First-principles data

When SrAuSn4 in Cmcm is calculated with r2SCAN, the V_zz(Sr) is 1.95 ×10²¹ V/m², the strontium electric field gradient (EFG) asymmetry parameter is 0.14, the absolute value of the nuclear quadrupole coupling constant of strontium is 14.4 MHz and the position of the highest-frequency peak in the strontium NQR spectrum is 2.40 MHz.
When Ti2IBr3 in Pmn21 is calculated with r2SCAN+U+rVV10, the n(Ti 3d) per atom summed over filled states is 2.7, the mean energy of the filled titanium 3d states measured from the valence band edge is -1.13 eV, the n(I 5p) per atom summed over filled states is 5.4, the mean energy of the filled iodine 5p states measured from the valence band edge is -2.94 eV, the n(Br 4p) per atom summed over filled states is 5.5 and the mean energy of the filled bromine 4p states measured from the valence band edge is -3.79 eV.